In2Ga3AlAs6 in Cm (+2% uniaxial strain along [100]) was studied in PET-OMat-S (machine-learned potential), where its strain energy per atom equals 3.074 meV/atom and its uniaxial stress σ (positive in tension) equals 1.925 GPa. Within MACE-MPA-0 (machine-learned potential), MgInAlO4 in R3m, rhombohedral (under biaxial strain of +0.8% in the (0001) plane) is found to have a strain energy per atom of 1.220 meV/atom and a mean biaxial stress (tension positive) of 2.088 GPa. rock-salt lithium chloride (-0.8% uniaxial strain parallel to [001]) was studied in PET-OMat-S (machine-learned potential), where its strain energy per atom equals 0.124 meV/atom and its uniaxial stress σ (positive in tension) equals -0.306 GPa. Within PET-OMat-S (machine-learned potential), CuAu-ordered Ga2AsSb in P-4m2 (+2% biaxial strain in the (001) plane) is found to have a strain energy per atom of 5.478 meV/atom and a mean biaxial stress (tension positive) of 1.575 GPa. ordered Ga0.5Al0.5Sb in P3m1, trigonal (under biaxial strain of -4.5% in the (11-20) plane) was studied in LDA, where its strain energy per atom equals 42.25 meV/atom and its mean biaxial stress (tension positive) equals -5.163 GPa. Within LDA, SrNbSbS6 in P312, trigonal (+1.5% uniaxial strain parallel to [0001]) is found to have a strain energy per atom of 0.503 meV/atom and a uniaxial stress σ (positive in tension) of 0.447 GPa. Within PET-OMat-S (machine-learned potential), K2HgO2 in I4/mmm, tetragonal (+1% uniaxial strain parallel to [110]) is found to have a strain energy per atom of 0.240 meV/atom and a uniaxial stress σ (positive in tension) of 0.334 GPa. HfNi2Sb in P63/mmc, hexagonal (+3% (11-20) biaxial strain, out-of-plane dimension fixed) was studied in MACE-MPA-0 (machine-learned potential), where its strain energy per atom equals 24.91 meV/atom and its mean biaxial stress (tension positive) equals 7.540 GPa. Within PW91, Al2NP in P3m1, trigonal (+2.4% uniaxial strain parallel to [1-100]) is found to have a strain energy per atom of 4.091 meV/atom and a uniaxial stress σ (positive in tension) of 3.515 GPa. In2GaAlO6 in Cm (+3% biaxial strain in the (001) plane) was studied in MACE-MPA-0 (machine-learned potential), where its strain energy per atom equals 10.61 meV/atom and its mean biaxial stress (tension positive) equals 4.025 GPa. Within CHGNet 0.3.0 (machine-learned potential), cubic barium titanate (under biaxial strain of -3% in the (110) plane) is found to have a strain energy per atom of 24.20 meV/atom and a mean biaxial stress (tension positive) of -10.29 GPa. In2GaSb3 in Pm, monoclinic (-3% uniaxial strain parallel to [001]) was studied in GGA-PBE, where its strain energy per atom equals 6.218 meV/atom and its uniaxial stress σ (positive in tension) equals -1.797 GPa. Within EAM (force field), alpha-zirconium (+2% uniaxial strain parallel to [11-20]) is found to have a strain energy per atom of 2.783 meV/atom and a uniaxial stress σ (positive in tension) of 1.940 GPa. Ga2AlPAs2 in I-4m2, tetragonal (under biaxial strain of +3% in the (001) plane) was studied in r²SCAN, where its strain energy per atom equals 15.09 meV/atom and its mean biaxial stress (tension positive) equals 3.538 GPa. Within GGA-PBEsol, Pb3ZrTi2O9 in Pm (-1.5% uniaxial strain along [010]) is found to have a strain energy per atom of 1.355 meV/atom and a uniaxial stress σ (positive in tension) of -2.073 GPa. Within GFN1-xTB (tight binding), ordered In0.25Ga0.5Sc0.25N in P-42m, tetragonal (under uniaxial strain of +2% in the [100] direction, other dimensions fixed) is found to have a strain energy per atom of 1.970 meV/atom and a uniaxial stress σ (positive in tension) of 2.622 GPa.